Simulation summary

CAM-B3LYP run on Zr₆O₁₁ (Pmm2) finished: computed energy gap between occupied and unoccupied states = 3.871 eV
DFT-r2SCAN run on In₅Al (Cmmm), neutral In vacancy (site 1 of 3), 36-atom supercell, Al-rich conditions (remark: doubtful: the cells may differ in a second way, such as a distortion that only some of them made, so their differences needn't come from the stated change) finished: formation energy = -0.19 eV
DFT-PBEsol run on SrBeAsH (P4/nmm), neutral antisite As on the Be sublattice, 32-atom supercell (remark: doubtful) finished: M_tot per cell = 0.160 μB, maximum spin magnetic moment on a single atom = 0.015 μB
DFT (LDA) run on arsenopyrite-type IrN₂, substitutional Te impurity at the Ir site, site fraction 1/16 (remark: doubtful: it includes the strain energy of another functional's geometry) finished: substitution energy = 3.41 eV
HISS run on (010) SrAu₂SiSe₄ surface (I222), 11.6 Å thick layer finished: computed direct band gap = 2.501 eV
DFT-HSE06 run on Rb₃BiF₆ (R3), neutral Rb vacancy (site 2 of 3), 30-atom supercell finished: computed largest energy gap near the Fermi level = 4.781 eV, computed energy gap between occupied and unoccupied states = 1.359 eV, M_tot per cell = 1 μB, maximum spin magnetic moment on a single atom = 0.192 μB
DFT-r2SCAN run on (110) NbCr surface (Pm3̄m), 6.5 Å thick layer finished: net spin moment = 0.86 μB/atom
r²SCAN-L run on ordered Mg₀.₅Hg₀.₅S₀.₂₅Te₀.₇₅ (Cm) finished: computed electronic band gap = 0.00 eV
r²SCAN+SOC run on Zr₅Al₂Sn (Fmmm), substitutional Hf impurity at the Zr site (14-fold site), site fraction 1/20 finished: N(E) within ~0.4 eV of EF = 1.099 states/eV per atom
DFT-PBEsol run on Ga₃VO₇ (R3m), substitutional Ge impurity at the Ga site, site fraction 1/9 (remark: doubtful: two programs disagree under PBEsol) finished: maximum spin magnetic moment on a single atom = 0.745 μB
DFT-PBEsol run on (100) MoPt₄ surface (I4/m), 15.5 Å thick layer finished: N(E) within ~0.2 eV of EF = 0.805 states/eV per atom
DFT-PBEsol run on beta1-Cu₃Al (Fm3̄m), substitutional Mg impurity at the Al site, site fraction 1/8 (remark: doubtful) finished: substitution energy = 0.55 eV
DFT-HSE06 run on La₂Ti₂SiO₉ (C2/m), substitutional Sn impurity at the Ti site (site 1 of 2), site fraction 1/4 finished: computed largest energy gap near the Fermi level = 4.840 eV, computed energy gap between occupied and unoccupied states = 4.840 eV
DFT-r2SCAN run on (101̄0) Ti₆BP₂ surface (P6̄2m), 5.6 Å thick layer finished: electron work function = 3.91 eV
r²SCAN+SOC run on ordered PbSe₀.₂₅Te₀.₇₅ (Pm), substitutional Sb impurity at the Pb site (site 3 of 4), site fraction 1/16 finished: substitution energy = 1.33 eV
DFT-r2SCAN run on LaScNi₄ (F4̄3m), neutral antisite Sc on the La sublattice, 24-atom supercell finished: mean outward relaxation of the nearest neighbours around the defect = -0.077 Å, largest atomic shift in the host crystal = 0.091 Å